An In atom (bonded to 4 O; to 5 O without the defect; 2.67 Å from the defect) at an O vacancy holding one H (charge -1; as H on metal; the missing O was bonded to 4 In; nearest metals In at 1.9 Å, In at 2.4 Å, In at 2.7 Å, In at 2.9 Å and In at 3.5 Å) in amorphous indium gallium zinc oxide with an atomic ratio of In:Ga:Zn = 2:1:1 was studied in LAK on r2SCAN geometries (remark: such values missed their lab check, which had only other elements; a learned potential made the glass; it may ionize in a larger cell; metals trap two of the electrons, and in HSE06 such forms are almost never as stable as charge +1), where its quadrupole coupling C_Q of ¹¹⁵In equals -253 MHz.

Within r2SCAN+rVV10, a bilayer of H-WSTe (S-W-Te from the bottom) on MoSe2 sliding from AbA BaB to AbA CbC stacking (sites lettered from the bottom, anions in capitals, strained to a common lattice) (remark: not checked against measurements) is found to have a lattice constant of 3.326 Å, a biaxial strain of the MoSe2 layer of 0.72 %, a biaxial strain of the H-WSTe (S-W-Te from the bottom) layer of -0.72 %, a magnitude of the electrostatic potential step across a lone H-WSTe layer on this lattice of 1.475 V, a change in the electrostatic potential step (vacuum above minus below) of -28.9 mV and a switchable 2D polarization (half the magnitude of the change in the vertical dipole per area) of 0.128 pC/m.

Within LAK ΔSCF on r2SCAN geometries, a Ti atom (bonded to 7 O at 2.08 to 2.23 Å and 1 Zr at 2.62 Å; 3.1 Å from the defect's centre; 2.5 Å into the orthorhombic Hf0.5Zr0.5O2 from the electrode's outer plane that the polarization points towards) at Al on N's site (in the electrode's outer plane that the polarization points towards) in a stack of orthorhombic-phase Hf0.5Zr0.5O2 with TiN(111) top and bottom electrodes and 5.6 O atoms added per nm² (remark: atoms' shifts narrowly missed their lab check; one small model of the interface; the oxide has a head-to-head domain wall; includes a wider rearrangement of the stack; atoms move off their sites) is found to have a core-level Ti 2p3/2 binding energy (from the Fermi level, calibrated to one measured line) of 454.44 eV and a core-level Ti 2p binding-energy shift (relative to the mean line inside the electrode without the defect) of -0.58 eV.

Within r2SCAN-D4//ωB97X-D3(BJ), gaseous Zr(OtBu) (name: (tert-butoxo)zirconium) (remark: not checked against measurements) is found to have a vertical ionization energy of 5.62 eV, an adiabatic ionization energy of 5.56 eV, a vertical electron affinity of 0.40 eV, an adiabatic electron affinity of 0.51 eV and an anion vertical detachment energy of 0.62 eV.